Simulation summary

HSE06 ΔSCF on r2SCAN geometries predicts that an O atom (neighbours Ga at 1.86 Å (which has 5 O), Ga at 1.87 Å (5 O), Zn at 1.93 Å (4 O); 3.87 Å from the defect) at an O vacancy holding one H (charge +1; as H on metal; the missing O was bonded to 3 Ga; nearest metals Ga at 1.6 Å, Ga at 2.2 Å, Ga at 2.7 Å, Zn at 3.2 Å and Ga at 3.5 Å) in amorphous gallium zinc oxide with an atomic Ga:Zn ratio of 2:1 (remark: not checked against measurements; a learned potential made the glass; without the cell's charged background, about 0.2 eV higher per unit of positive charge) has an O 1s XPS binding energy shift vs. the mean over O atoms in the defect-free film of -0.19 eV.
LAK ΔSCF on r2SCAN geometries gives an O atom (neighbours Ga at 1.86 Å (which has 4 O), Ga at 1.86 Å (4 O), Ga at 1.97 Å (4 O); 2.4 Å from the defect) at an O vacancy (charge 0; the missing O was bonded to 3 Ga; nearest metals Ga at 1.4 Å, Ga at 1.6 Å, Ga at 2.0 Å, Ga at 2.8 Å and Zn at 3.1 Å) in amorphous gallium zinc oxide with an atomic Ga:Zn ratio of 5:1 (remark: not checked against measurements; a learned potential made the glass) an O 1s XPS binding energy shift vs. the mean over O atoms in the defect-free film of 0.18 eV.
PBEsol ΔSCF on r2SCAN geometries predicts that a Ta-on-W substitution complexed with an O-on-Se substitution (TaW–OSe) in 2H-tungsten diselenide [P6_3/mmc] (2H polytype, at the measured lattice, charge -1, atom: O with 2 W at 2.07 Å and 1 Ta at 2.08 Å, part of the defect) (remark: such values missed their lab check) has an O 1s core-level shift with respect to O_Se in the 0 charge state of -0.55 eV.
LAK ΔSCF on r2SCAN geometries gives an O atom (neighbours Zn at 1.90 Å (which has 3 O), Zn at 1.90 Å (4 O), In at 2.06 Å (6 O); 3.2 Å from the defect) at an O vacancy with one H 3.2 Å away (charge -1; as H on metal; the missing O was bonded to 1 In, 1 Ga and 1 Zn; the metals nearest to the vacant site are In at 1.7 Å, In at 2.0 Å, In at 2.3 Å, Zn at 2.3 Å and Zn at 3.7 Å) in amorphous In-Ga-Zn oxide (In:Ga:Zn = 5:1:6) (remark: not checked against measurements; a learned potential made the glass; the structure isn't a minimum in HSE06; metals trap two of the electrons, and in HSE06 such forms are almost never as stable as charge +1; without the cell's charged background, about 0.2 eV higher per unit of positive charge) an O 1s XPS binding energy shift vs. the mean over O atoms in the defect-free film of -0.37 eV.
r2SCAN ΔSCF on r2SCAN+rVV10 geometries gives an O atom (in Br2HOSn; bonded to H and Sn, and to Ga of the surface) of the adsorbed product of the step O-SnBr3* + H2O → O-SnBr2(OH)* + HBr (earlier: SnBr4 binds at O-H and loses Br as HBr) on amorphous InGaZnO4 with 6.9 OH groups/nm² (0.86 nm⁻² coverage) (remark: not checked against measurements; one small patch, and a learned potential made the glass; the surface is metastable, as it has a lower form; the product may have lower forms) an O 1s core-level shift with respect to O bound to 2 H atoms in gaseous H2O of -2.90 eV, an O 1s initial-state shift vs. O bound to 2 H in H2O(g) of 0.27 eV and a final-state term of ΔBE(O 1s) vs. gas-phase H2O (reference O bonded to 2 H) of -3.17 eV.
r2SCAN ΔSCF on HSE06+D3(BJ) geometries predicts that an O atom (bonded to 3 Hf at 2.04 to 2.23 Å; 4.4 Å from the defect's centre; 6.6 Å into the amorphous HfO2 from the interface) at an O vacancy (charge +2; 5.2 Å into the amorphous HfO2 from the interface) in a stack of amorphous HfO2 on monolayer WS2 (remark: atoms' shifts narrowly missed their lab check; one small model of the interface; includes a wider rearrangement of the stack) has a ΔEB(O 1s) relative to the same atom in the defect-free system of 0.81 eV.
r2SCAN ΔSCF gives an O atom (of a hydroxyl; neighbours Ga at 1.87 Å (which has 4 O), Ga at 1.88 Å (4 O); H at 1.014 Å; 1.01 Å from the defect) at interstitial H (charge +1; as a hydroxyl; nearest metals Ga at 2.3 Å, Ga at 2.4 Å, Ga at 2.7 Å, Ga at 2.8 Å and In at 2.9 Å) in amorphous In-Ga oxide (In:Ga = 1:1) (remark: a learned potential made the glass; without the cell's charged background, about 0.2 eV higher per unit of positive charge) an O 1s XPS binding energy shift vs. the mean over O atoms in the defect-free film of 2.05 eV.
r2SCAN ΔSCF on r2SCAN+rVV10 geometries predicts that an O atom (bonded to H and C, and to 2 Cu of the surface) of intact adsorbed iPrOH on bare Cu(100) slab (0.99 nm⁻² coverage) (remark: not checked against measurements) has a core-level O 1s binding-energy shift (relative to O bonded to H and C in gaseous iPrOH, after adding the adsorbate-free surface's work function) of -0.54 eV, an initial-state part of the O 1s shift (relative to O bonded to H and C in gaseous iPrOH, after adding the adsorbate-free surface's work function) of 2.65 eV and a final-state (screening) part of the O 1s shift (relative to O bonded to H and C in gaseous iPrOH, after adding the adsorbate-free surface's work function) of -3.19 eV.